## solid C9H18N3O6Sb (SMILES CN(C)C(=O)[O][Sb]([O]C(=O)N(C)C)[O]C(=O)N(C)C), molecular crystal, sp. gr. P21/c, Z(primitive) = 4
r2SCAN+rVV10//rev-vdW-DF2 results
remark: the same calculation in rev-vdW-DF2 missed its lab check on differences between like compounds
enthalpy of sublimation at 298 K: 152.1 kJ mol⁻¹

## sublimation Sn3(Me)6S3(s) → Sn3(Me)6S3(g), crystal type: molecular, space group: P43212, formula units per primitive cell: 4
PBE0-D4//rev-vdW-DF2 results
remark: the same calculation in rev-vdW-DF2 missed its lab check on differences between like compounds
enthalpy of sublimation at 298 K: 115.7 kJ mol⁻¹

## solid Ba(C5Me5)2(thf)2, molecular crystal, space group C2/c, 4 formula units per primitive cell
rev-vdW-DF2 results
remark: this method missed its lab check on differences between like compounds; this functional's sublimation energies depend on the pseudopotentials
enthalpy of sublimation at 298 K: 183.8 kJ mol⁻¹